DFT results

With r2SCAN, we obtain for TaPt in No. 51 a density of states N(E) averaged over approximately EF ± 0.4 eV of 0.721 states/eV per atom and a highest Γ-point phonon frequency of the simulation cell of 193.2 cm⁻¹.